When a neutral cobalt interstitial in tetragonal Co3S4 (I41/amd) (28-atom supercell, Co-rich conditions) is calculated with PET-OMat-S (machine-learned potential), the E_form is 0.42 eV.
When a neutral copper vacancy in monoclinic Cu2Na2TeO6 (C2/m) (33-atom simulation cell, with respect to the elemental phases) is calculated with DFT (PBE), the E_form is 1.60 eV.
We ran DFT (r2SCAN) on a neutral tin vacancy (site 3 of 4) in trigonal Sn2GeSi (P3m1) (32-atom simulation cell, with respect to the elemental phases) and found that its E_form is 3.05 eV.
We ran DFT (PBE) on a neutral Ga vacancy in GaAlBAs3 (P3m1) (24-atom cell, from the pure elements) and found that its E_form is 2.57 eV.
We ran MACE-MPA-0 (machine-learned potential) on neutral platinum on the copper site in L1₁-ordered CuPt (32-atom supercell, Pt-rich conditions) and found that its E_form is -0.07 eV.
We ran MACE-MPA-0+D3(BJ) (machine-learned potential) on neutral tellurium on the selenium site in trigonal Ga4Te3Se (P3m1) (32-atom simulation cell, with respect to the elemental phases) and found that its E_form is 0.43 eV.
We ran DFT (PBEsol) on a neutral Mo vacancy (next to 8 Mo) in Mo3Re (P4/mmm) (32-atom cell, Re-rich) and found that its E_form is 2.37 eV.
When neutral iridium on the manganese site in half-Heusler MnIrSb (24-atom simulation cell, with respect to the elemental phases) is calculated with DFT (PBEsol), the E_form is 0.95 eV.
When a neutral phosphorus vacancy (site 1 of 4) in monoclinic B5NP4 (Cm) (30-atom simulation cell, with respect to the elemental phases) is calculated with DFT (PBEsol), the E_form is 4.53 eV.
When neutral silicon on the aluminum site in rhombohedral NbAlCSi (R3m) (28-atom simulation cell, with respect to the elemental phases) is calculated with DFT-LDA (remark: doubtful: it includes the strain energy of another functional's geometry), the E_form is 0.42 eV.
When a neutral titanium vacancy in rhombohedral Ti2CN (R-3m) (28-atom simulation cell, with respect to the elemental phases) is calculated with rev-vdW-DF2 (remark: doubtful: it includes the strain energy of another functional's geometry), the E_form is 5.94 eV.
When a neutral aluminum vacancy in trigonal GaAl2La3O9 (P-3m1) (45-atom simulation cell, with respect to the elemental phases) is calculated with PW91 (remark: doubtful: it includes the strain energy of another functional's geometry), the E_form is 11.77 eV.
We ran DFT (PBEsol) on a neutral Hf vacancy in HfO2 (Pca21) (24-atom cell, O-rich) and found that its E_form is 5.92 eV.
When a neutral gallium vacancy (site 3 of 4) in monoclinic Ga4In2AsSb5 (Pm) (24-atom simulation cell, with respect to the elemental phases) is calculated with DFT-LDA (remark: doubtful: it includes the strain energy of another functional's geometry), the E_form is 1.97 eV.
When a neutral nitrogen vacancy (next to 6 Zr) in trigonal Zr2HfCN2 (P3m1) (24-atom simulation cell, with respect to the elemental phases) is calculated with DFT (r2SCAN), the E_form is 3.61 eV.
We ran PET-OMat-S+D3(BJ) (machine-learned potential) on neutral tellurium on the tungsten site in orthorhombic MoWS2Te2 (Pmn21) (24-atom simulation cell, with respect to the elemental phases) and found that its E_form is 3.36 eV.
We ran PET-OMat-S (machine-learned potential) on neutral indium on the gallium site (site 2 of 3) in monoclinic Ga3InCu4O8 (P2/m) (32-atom simulation cell, with respect to the elemental phases) and found that its E_form is 1.17 eV.
When a neutral oxygen interstitial in rhombohedral GaInO3 (R3c) (40-atom simulation cell, with respect to the elemental phases) is calculated with DFT (PBEsol), the E_form is 2.01 eV.
We ran PET-MAD-S 1.6 (machine-learned potential) on a neutral hydrogen interstitial defect in monoclinic Al8TaTi3 (Cm) (24-atom simulation cell, with respect to the elemental phases) and found that its E_form is 0.27 eV.
We ran DFT-LDA on a neutral molybdenum vacancy (site 2 of 4) in trigonal Mo4SSe7 (P3m1) (36-atom simulation cell, with respect to the elemental phases) (remark: doubtful: it includes the strain energy of another functional's geometry) and found that its E_form is 5.49 eV.
When a neutral copper interstitial defect in CuAu-ordered Ga2PAs (32-atom simulation cell, with respect to the elemental phases) is calculated with DFT-LDA, the E_form is 2.13 eV.
We ran MACE-MPA-0 (machine-learned potential) on a neutral N interstitial in Ni3In (Pm-3m) (32-atom cell, Ni-rich) and found that its E_form is -0.60 eV.
When a neutral antimony vacancy (site 3 of 3) in triclinic Al2AsSb (P1) (24-atom simulation cell, with respect to the elemental phases) is calculated with DFT (PBE), the E_form is 2.99 eV.
When a neutral cadmium vacancy (next to 1 S and 3 Te) in trigonal Cd3SSeTe (P3m1) (24-atom simulation cell, with respect to the elemental phases) is calculated with PBE+D3(BJ) (remark: doubtful: it includes the strain energy of another functional's geometry), the E_form is 2.43 eV.